DFT results

WV$_3$S$_4$Se$_2$Te$_2$ (space group P3m1)
functional: rev-vdW-DF2
ΔE$_f$: -0.7 eV atom⁻¹

Al$_2$Ga$_2$BP$_5$ (space group R3m), R3m-ordered, unlike-pair fraction 14%
functional: PET-OMAD-S (machine-learned potential)
ΔE$_f$: -0.3 eV atom⁻¹